DFT-LDA predicts that rhombohedral ScAlN₂ (R3̄m, rhombohedral) has an ε(0) of 31.
DFT (PBEsol) predicts that hexagonal La₂O₃ (+0.75% (0001) biaxial strain) has an ε(0) of 27. In experiments on unstrained La2O3 (hexagonal, P-3m1), the static permittivity is 30.
DFT (PBEsol) gives orthorhombic Ga₅AlP₆ (C222, orthorhombic) (-1.2% (001) biaxial strain) an ε(0) of 12.
DFT (PBE) predicts that orthorhombic tridymite (SiO₂) (C222₁, orthorhombic) (uniaxial strain ε = -1.2% along [100]) has an ε(0) of 4. In the lab, unstrained SiO2 (phase not stated) shows a static permittivity of 3.9.
DFT (PBEsol) predicts that anhydrite (CaSO₄) (under biaxial strain of -2.4% in the (001) plane, other dimensions fixed) has an ε(0) of 7. As measured, unstrained CaSO4 (anhydrite, Cmcm) has a static permittivity of 6.6.
DFT (PBE) predicts that AlSb (remark: doubtful) has an ε(0) of 13. In the lab, it shows a static permittivity of 11 (300 K).
DFT (PBEsol) predicts that rock-salt RbI (Fm-3m) has an ε(0) of 5. As measured, it has a static permittivity of 5 (at 2 MHz).
PBE+D3(BJ) gives monoclinic Se₂S (C2, monoclinic) (remark: doubtful) an ε(0) of 15.
DFT (PBEsol) predicts that hexagonal Hf₂N₂S (P6₃/mmc, hexagonal) has an ε(0) of 20.
DFT (PBE) predicts that tetragonal Rb₂Mg₂SbBi (P4mm, tetragonal) (cell parameters taken from K₂Mg₂SbBi) (remark: doubtful) has an ε(0) of 13.
DFT (PBEsol) predicts that Zr5SiN8 (F-43m) (remark: doubtful) has an ε(0) of 159.
DFT (PBE) predicts that zincblende GaN (F4̄3m, cubic) (uniaxial strain ε = +3% along [111]) has an ε(0) of 12. Experiment gives unstrained GaN (zincblende, F-43m) a static permittivity of 9.3.
DFT (PBE) gives chalcopyrite AgAlS₂ (I4̄2d, tetragonal) an ε(0) of 8.
DFT (PBEsol) gives CuAu-ordered GaAlN2 (P-4m2) (-3% uniaxial strain along [001]) an ε(0) of 9.
DFT (PBEsol) predicts that tetragonal Mg₄SSeTe₂ (P4̄2m, tetragonal) has an ε(0) of 8.
DFT (PBEsol) gives NaCl an ε(0) of 6. Measurements on NaCl (Fm-3m) find a static permittivity of 5.9 (rocksalt, at 1 kHz).